DFT results

Compound	Space group	Method	Formation energy [eV atom⁻¹]
manganese mercury telluride (Mn5HgTe6)	P3m1, no. 156	PBE	-0.08
tetragonal scheelite bismuth vanadate	-	PBE	-1.98